First-principles data

LAK on r²SCAN geometries run on amorphous InGaZnO4, O atom (bonded to 3 In and 1 Ga; 2.98 Å from the defect) at an O vacancy holding one H (charge +1; as H on metal; the missing O was bonded to 1 In, 1 Ga and 1 Zn; nearest metals In at 1.9 Å, Ga at 2.3 Å, Zn at 2.4 Å, In at 2.8 Å and In at 3.4 Å) (remark: such values missed their lab check; a learned potential made the glass; the sign means little, as η is near 1) finished: ¹⁷O C_Q = 3.44 MHz